Computed values

| Compound | Space group | Case | Method | Remark | Result |
|---|---|---|---|---|---|
| tetragonal Nb<sub>2</sub>Mn | I4/mmm, No. 139 | - | PET-OMat-S (machine-learned potential) | - | elastic constant C44 58.52 GPa; Poisson's ratio (Hill average) 0.348; longitudinal speed of sound in a polycrystal 5.632 km/s; transverse speed of sound in a polycrystal 2.722 km/s; elastic Debye temperature 362.4 K |
| orthorhombic CuAgGa<sub>4</sub>As<sub>2</sub>Te<sub>4</sub> | C222, No. 21 | at 2 GPa | DFT (r2SCAN) | - | calculated smallest direct gap 0.354 eV |
| MnH2 (manganese(II) hydride) | I4/mmm, tetragonal | - | DFT (PBEsol) | not the ground state; doubtful | magnetocrystalline anisotropy (positive for an easy axis) -0.158 meV/atom; magnetocrystalline anisotropy per volume (positive for an easy axis) -4.455 MJ/m³ |
| C10H8I2N2Ni | C2/c | - | hybrid DFT (HSE06) | - | calculated band gap 2.33 eV |
| hexagonal Ti<sub>3</sub>MoCo<sub>3</sub>Al | P-6m2, No. 187 | - | vdW-DF-C09 | doubtful: it includes the strain energy of another functional's geometry | energy of formation -0.06 eV/atom |
| FePt4Ni4 | I4/mmm | - | vdW-DF2 | doubtful: it includes the strain energy of another functional's geometry | energy of formation 0.03 eV/atom |
| Al6Te7Se | Pm | at 0.5 GPa | r2SCAN+D3(BJ) | - | lattice constant a 6.965 Å; lattice constant b 3.947 Å; lattice constant c 13.43 Å; density 5.181 g/cm³; mean distance to the nearest neighbour 2.665 Å; shortest distance from Al to its first shell of neighbours 2.536 Å |
| HfFe2Pd9 | P4/mmm | - | DFT (r2SCAN) | doubtful: it includes the strain energy of another functional's geometry | energy of formation -0.39 eV/atom |
| monoclinic Ba<sub>2</sub>Zn<sub>2</sub>In | C2/c, No. 15 | - | DFT (PBEsol) | - | density of states within about 0.2 eV of the Fermi level 0.725 states/eV per atom; shear modulus (Hill average) 13.40 GPa; Young's modulus (Hill average) 35.12 GPa; Poisson's ratio (Hill average) 0.310; longitudinal speed of sound in a polycrystal 2.875 km/s; transverse speed of sound in a polycrystal 1.508 km/s |
| orthorhombic NbWRuCu<sub>5</sub> | Pmm2, No. 25 | - | DFT-LDA | doubtful: it includes the strain energy of another functional's geometry | energy of formation 0.33 eV/atom |
| hexagonal NaBeAs | P6<sub>3</sub>/mmc, No. 194 | +2% biaxial strain in the (10-10) plane | HSE12s | - | calculated band gap 1.88 eV |
| tetragonal Mn<sub>3</sub>Ir | I4/mmm, No. 139 | +2.4% biaxial strain in the (001) plane | DFT (PBEsol) | - | volume 11.7 Å³/atom |